{"formula": "calcium subnitride(11-20)", "sg": "#166", "case": "8.9 Å thick", "xc": "GGA-PBEsol", "surface formation energy [J m⁻²]": 0.90}
{"formula": "Pb3SSeTe", "sg": "#156", "case": "neutral Se antisite on the Pb site (next to 3 S and 3 Se), 24-atom cell, chemical potentials of the pure elements", "xc": "PET-OMat-S (machine-learned potential)", "ΔE_f [eV]": 2.16}
{"formula": "In4Se3S", "sg": "#6", "xc": "MACE-MPA-0+D3(BJ) (machine-learned potential)", "lowest ω_opt(Γ) (< 0 if imaginary) [cm⁻¹]": 45.86}
{"formula": "Zn4SnGeSi2N8", "sg": "#1", "xc": "MACE-MPA-0 (machine-learned potential)", "bulk modulus B [GPa]": 167}
{"formula": "indium(III) nitride(110)", "sg": "#216", "case": "14.1 Å thick", "xc": "GGA-PBE", "remark": "doubtful: it includes the strain energy of another functional's geometry", "surface formation energy [J m⁻²]": 1.29}
{"formula": "TiWMoNi", "sg": "#216", "xc": "GGA-PBE", "lattice parameter a [angstrom]": 6.183, "crystallographic density D_x [g cm⁻³]": 10.86, "avg. NN distance r_NN [angstrom]": 2.677, "minimum interatomic distance [angstrom]": 2.677}
{"formula": "CoNiSi2(010)", "sg": "#31", "case": "10.3 Å thick", "xc": "r²SCAN", "vacuum work function [eV]": 5.01}
{"formula": "hexagonal gadolinium(III) oxide(0001)", "sg": "#164", "case": "5.8 Å thick", "xc": "r²SCAN+rVV10", "magnetic moment [μB/atom]": 2.80}
{"formula": "Ba3LaAs2(100)", "sg": "#71", "case": "7.0 Å thick", "xc": "GGA-PBEsol", "avg. NN distance r_NN [angstrom]": 3.161, "slab thickness between the outermost nuclei [angstrom]": 6.258, "minimum interatomic distance [angstrom]": 3.019}
{"formula": "InAlN2(100)", "sg": "#33", "case": "11.4 Å thick", "xc": "PET-OMat-S (machine-learned potential)", "surface formation energy [J m⁻²]": 1.60}
{"formula": "Cu2AlGaO4", "sg": "P-3m1", "case": "neutral Al vacancy, 32-atom cell, from the pure elements", "xc": "MACE-MPA-0 (machine-learned potential)", "ΔE_f [eV]": 8.77}
{"formula": "Mg3ZnO4", "sg": "#221", "case": "neutral vacant Zn site, cell size N_atoms = 32", "xc": "GGA-PBEsol", "remark": "doubtful: the moment doesn't fit the electron count, so bands are partly filled on this k-mesh", "net magnetic moment of the simulation cell (spin only) [μ_B]": 1.706, "maximum atom-resolved spin moment [μ_B]": 0.124}
{"formula": "yttrium oxide bromide", "sg": "#129", "xc": "SevenNet-0 (machine-learned potential)", "cell volume per atom [A^3/atom]": 23.3}
{"formula": "rock-salt barium monoselenide(110)", "sg": "#225", "case": "6.9 Å thick", "xc": "r²SCAN", "E_vac − E_CBM [eV]": 2.21, "experiment": "BaSe (cubic, Fm-3m): electron affinity 0.95 eV (298 K)"}
{"formula": "Al3PAs2", "sg": "#119", "case": "neutral P antisite on the Al site (next to 4 As), 30-atom cell, chemical potentials of the pure elements", "xc": "LDA", "remark": "doubtful: it includes the strain energy of another functional's geometry", "ΔE_f [eV]": 2.71}
{"formula": "galena (PbS)", "sg": "Fm-3m", "case": "(001) surface, 9.0 Å film", "xc": "r²SCAN", "surface formation energy [J m⁻²]": 0.31}